DFT results

Within HSE, interstitial H near the interface of monoclinic HfO2(001) on amorphous SiO2 (5.6 Å into the monoclinic HfO2 from interface 2, bonded to 1 O at charge +1, bonded to 3 Hf at charge -1) (remark: one site in one model; shallow levels aren't counted; its depth differs with its charge) is found to have a most stable charge state for E_F at the valence band maximum of monoclinic HfO2 of 1 e and a stable charge with the Fermi level at the CBM of monoclinic HfO2 of -1 e.